Simulation summary

When a F-on-As substitution (F$_{As}$) in GaAs (charge +1, spin 1/2, about Cs symmetry, nucleus: As with 4 Ga at 2.45 Å, 6.19 Å from the atom with the most spin, mean of 2 alike) is calculated with HSE06 (remark: this charge is never the stable one; the isotropic part lacks core polarization; in a test radical the isotropic part was over 25% off the all-electron value), the ⁷⁵As isotropic hfcc is 42.1 MHz and the b(⁷⁵As) (anisotropic hf term, A∥ = a + 2b) is 5.73 MHz.
We ran HSE06 on a pair made of an As-on-Si substitution and a Mg-on-Si substitution (As$_{Si}$–Mg$_{Si}$) in α-quartz SiO$_{2}$ (charge 0, spin 1/2, about C1 symmetry, nucleus: As with 4 O at 1.62 to 1.70 Å, part of the defect, 4.19 Å from the atom with the most spin) (remark: HSE06, which gave the structure, may spread the hole too far; the isotropic part lacks core polarization; in a test radical the isotropic part was over 25% off the all-electron value) and found that its ⁷⁵As isotropic hfcc is -2.27 MHz and its b(⁷⁵As) (anisotropic hf term, A∥ = a + 2b) is 0.12 MHz.